Simulation summary

[r2SCAN ΔSCF on r2SCAN+rVV10 geometries] bare W(110) surface, surface W atom (bonded to H and 10 W, and to S of the adsorbate; 0.1 Å above the adsorbate-free surface's top heavy atom) beside the adsorbed product of the step EtSH → SEt* + H* (EtSH dissociates at a bond to H), coverage 0.88 per nm² (remark: its lab check passed, but had no case like this; the product may have lower forms): W 4f7/2 binding energy (referenced to the Fermi level, calibrated to one measured line) = 31.30 eV, binding energy offset of the tungsten 4f7/2 photoemission peak from the substrate's own peak = -0.09 eV, initial-state term of ΔEB(W 4f7/2) relative to the substrate line = 0.08 eV, W 4f7/2 final-state shift vs. the substrate line = -0.17 eV